Computed values

With r2SCAN+rVV10, we obtain for SnCs2F6 (P-3m1) a min ω_opt(Γ) of 63 1/cm and a top of the phonon spectrum at Γ with the LO–TO correction applied of 583 1/cm.
With r2SCAN+rVV10, we obtain for YKCs2I6 (Fm-3m) a total magnetic moment per atom of 0.00 μB per atom.
With isotropic Eliashberg theory in r2SCAN, we obtain for fluorite-type ScH2 an isotropic Eliashberg Tc of 0.0 K.
Calculations on AgYS2 (P3m1) with DFT-r2SCAN yield a total magnetic moment per atom of 0.00 μB per atom.